First-principles data

Compound; Space group; System; Theory; Remark; Result
tetragonal Co2Pt3Cu (101) surface; P4/mmm; film thickness 10.4 Å; r2SCAN; -; "electronic density of states near the Fermi level (within about 0.2 eV) 0.661 states/eV per atom; spin polarization near the Fermi level -47.10 %; maximum local spin moment 2.236 μB"
monoclinic Ti2Ta2Nb2C3; C2/m; -; PET-MAD-S 1.6 (machine-learned potential); doubtful: it relaxed to a cell whose proportions differ from the given one's by over 8%; compression modulus 200 GPa
tetragonal Rh2AgGa2 (100) surface; P4/mbm; film thickness 14.2 Å; r2SCAN; -; "mean nearest-neighbour (NN) spacing 2.548 Å; geometric slab thickness excluding atomic radii 12.78 Å; smallest interatomic separation 2.471 Å"
monoclinic RuSe2 (ruthenium diselenide); C2/m; two-dimensional crystal, layer number N = 1; rVV10; -; energy of cleavage 0.50 J m⁻²
AgNi2AsO6; R3; neutral As vacancy, 40-atom cell; HISS; doubtful; "calculated largest spacing between adjacent energy levels near the Fermi level 1.317 eV; calculated HOMO-LUMO gap 1.317 eV; total spin moment per cell 9 μB; maximum local spin moment 1.756 μB"
Sr2IrIn2; C2/m; -; MACE-MPA-0 (machine-learned potential); -; ΔEf -0.40 eV per atom
HfTiCu; I4mm; (110) surface, 6.4 Å film; AM05; doubtful: it includes the strain energy of another functional's geometry; surface energy 2.32 J m⁻²
tetragonal CrGeO4 (110) surface; I4_1md; film thickness 8.8 Å; HSE06; doubtful; calculated energy gap 0.52 eV
Co5Pd; P-3m1; (10-10) surface, 6.6 Å film; r2SCAN; -; WF 4.62 eV
hexagonal Au5Cu; P-62m; neutral gold vacancy defect (Vac_Au) (next to 10 Au and 2 Cu), copper-rich, 36 atoms/cell; HSE06; doubtful: it includes the strain energy of another functional's geometry; ΔEf 0.63 eV
orthorhombic Nb8B4Sn2SeS; Imm2; -; r2SCAN; -; "density 7.557 g cm⁻³; mean nearest-neighbour (NN) spacing 2.392 Å; a 3.351 Å; unit-cell edge length b 25.57 Å; lattice parameter c 5.820 Å; mean separation ⟨d⟩ between sulfur and its 6 closest neighbors 2.609 Å"
Cs2In2As2O; C2/m; (010) surface, 6.5 Å film; HSEsol; -; calculated energy gap 1.44 eV
monoclinic CaAl2O4 (monocalcium aluminate); P2_1/m; (010)-oriented surface, film thickness 9.4 Å; HSE06; -; EA 1.02 eV
hexagonal LaPdP (11-20) surface; P6_3/mmc; film thickness 8.5 Å; r2SCAN+SOC; doubtful: it includes the strain energy of another functional's geometry; surface energy 1.29 J m⁻²
orthorhombic TiNbW2Al12; Pmmm; neutral aluminum vacancy defect (Vac_Al) (site 1 of 6), 32-site supercell, all Δμ = 0 relative to the elemental phases; MS-B86bl; doubtful: it includes the strain energy of another functional's geometry; ΔEf 1.02 eV
Ti4MoC5; R-3m; -; r2SCAN; -; ΔEf -0.86 eV per atom
MnFe2Co; P-6m2; (11-20) surface, 7.3 Å film; PBEsol; doubtful; calculated energy gap 0.00 eV
tetragonal K2TlFeO4; I-4; -; rSCAN; not the ground state; calculated energy gap 0.60 eV
hexagonal MgPt2Ga (11-20) surface; P6_3/mmc; film thickness 10.6 Å; PBEsol; -; surface energy 1.42 J m⁻²
monoclinic VP4 (vanadium tetraphosphide); C2/m; (001)-oriented surface, film thickness 4.9 Å; r2SCAN-L; doubtful: it includes the strain energy of another functional's geometry; surface energy 1.46 J m⁻²
Ti2NiB2; P4/mbm; -; HISS; -; electronic density of states near the Fermi level (within about 0.4 eV) 0.272 states/eV per atom
In6NPAs4; C2; neutral P-on-As antisite (site 2 of 4), 36-atom cell, from the pure elements; HSE06; doubtful: it includes the strain energy of another functional's geometry; ΔEf 0.07 eV
monoclinic Pb2Sn2SeTe3; C2/m; chlorine on the tellurium site (Cl_Te) (next to 4 Pb and 2 Sn), doped with 8.33% chlorine; r2SCAN; -; "a 14.94 Å; unit-cell edge length b 4.480 Å; lattice parameter c 7.817 Å; ⟨dNN⟩ (dopant site, 6-fold coordination) 3.252 Å; volume change per atom -0.043 %"
rhombohedral BiInNi2O6; R3; neutral indium vacancy defect (Vac_In), 40-site supercell, all Δμ = 0 relative to the elemental phases; r2SCAN; doubtful: the cells may be in different spin or electronic states, so their differences needn't come from the stated change; ΔEf 3.63 eV